Calculated properties

## low-density amorphous InGaZnO₄ (5.24 g/cm³), O atom (bonded to 1 In and 2 Ga; 3.94 Å from the defect) at an O vacancy (charge 0; the missing O was bonded to 1 In, 1 Ga and 1 Zn; nearest metals Ga at 1.5 Å, In at 1.9 Å, Zn at 3.0 Å, Zn at 3.4 Å and Zn at 3.7 Å)
r²SCAN results
remark: not checked against measurements; a learned potential made the glass; with the core hole its sign may differ
initial-state O 1s binding-energy shift (relative to its element's mean in the defect-free film): 0.01 eV
initial-state O 1s binding-energy shift (relative to the same atom without the defect): -0.09 eV